Calculated properties

According to GLLB-SC, Tl2TeCl6 (Fm-3m) (-1% uniaxial deformation along [001]) has a hole mass (harmonic mean over directions) of 2.564 m_e. At the DFT (PBEsol) level, magnesium nitride chloride (Mg2NCl) (R-3m) (strained +3% in shear between [11-20] and [1-100]) (remark: doubtful) shows a hole mass (harmonic mean over directions) of 0.676 m_e.